First-principles data

Compound; Symmetry; System; Method; Remark; Result; experiment
Ag3Al; Cmmm, no. 65; -; AM05; -; lowest optical-branch frequency at the BZ center (negative for an imaginary mode) 34.79 1/cm; -
ScZrRuCo; P4mm, no. 99; ε_biax = +1.2% in the (100) plane; PET-OMat-S (machine-learned potential); -; lowest optical-branch frequency at the BZ center (negative for an imaginary mode) 116.8 1/cm; -
Ga2TeSe; R3m, no. 160; -; MACE-MPA-0+D3(BJ) (machine-learned potential); -; lowest optical-branch frequency at the BZ center (negative for an imaginary mode) 51.16 1/cm; -
ZrRh2Li; P4/mmm, no. 123; +1.2% [110]/[001] shear strain; HSE06; -; lowest optical-branch frequency at the BZ center (negative for an imaginary mode) 129.2 1/cm; -
Sn5S2Se2Te; R3m, no. 160; ε_biax = +2.4% in the (10-10) plane; r2SCAN; doubtful: the cells may differ in a second way, such as a distortion that only some of them made, so their differences needn't come from the stated change; lowest optical-branch frequency at the BZ center (negative for an imaginary mode) 25.62 1/cm; -
V4GaPb; P4/mmm; -; HSE06; -; lowest optical-branch frequency at the BZ center (negative for an imaginary mode) 99.12 1/cm; -
Ca3Ag2Ge; P4/mmm, no. 123; -; MACE-MPA-0 (machine-learned potential); -; lowest optical-branch frequency at the BZ center (negative for an imaginary mode) 58.04 1/cm; -
Hf3Al2B4; R32, no. 155; +1.6% axial strain along [1-100] at fixed cross-section; PET-OMAD-S (machine-learned potential); -; lowest optical-branch frequency at the BZ center (negative for an imaginary mode) 106.2 1/cm; -
NbTaCr; Imma, no. 74; -; MACE-MPA-0 (machine-learned potential); -; lowest optical-branch frequency at the BZ center (negative for an imaginary mode) 88.68 1/cm; -
FeNi2MgN; P4/mmm; -; SevenNet-l3i5 (machine-learned potential); -; lowest optical-branch frequency at the BZ center (negative for an imaginary mode) -189.7 1/cm; -
Ga5P2As2Sb; Imm2, no. 44; -; r2SCAN; -; "lowest optical-branch frequency at the BZ center (negative for an imaginary mode) 58.54 1/cm; mean phonon thermal conductivity κph at a temperature of 300 K 22.39 W/mK; average κL at 300 K (isotopically pure) 22.89 W/mK"; -
GaSe; C2/m, no. 12; at the lattice parameters of GaTe; rVV10; -; lowest optical-branch frequency at the BZ center (negative for an imaginary mode) 43.26 1/cm; -
CaS3; Aea2, no. 41; -; r2SCAN; -; lowest optical-branch frequency at the BZ center (negative for an imaginary mode) -51.07 1/cm; -
SrBePH; P3m1, no. 156; at the lattice parameters of CaBePH; PET-OMAD-S (machine-learned potential); -; lowest optical-branch frequency at the BZ center (negative for an imaginary mode) 231.3 1/cm; -
hexagonal Ga2S3; -; ε_biax = -1% in the (0001) plane; r2SCAN; -; "lowest optical-branch frequency at the BZ center (negative for an imaginary mode) 44.96 1/cm; average high-frequency dielectric constant 5.532; polarization-averaged long-wavelength refractive index 2.352; signed birefringence (nε − nω) 0.034"; "unstrained Ga2S3 (β, monoclinic, Cc): size of the birefringence = 0.0239 (single crystal); unstrained Ga2S3 (γ, F-43m): electronic permittivity = 5.8 (298 K, infrared reflectivity)"
RbCsMgBrCl3; I4mm, no. 107; +3% biaxial (001) strain at constant perpendicular cell length; r2SCAN; -; lowest optical-branch frequency at the BZ center (negative for an imaginary mode) 45.99 1/cm; -